DFT results

formula	symmetry	theory	remark	E_f [eV atom⁻¹]
C2InSc6Sn	Fm-3m, #225	DFT (PBEsol)	doubtful: it includes the strain energy of another functional's geometry	-0.8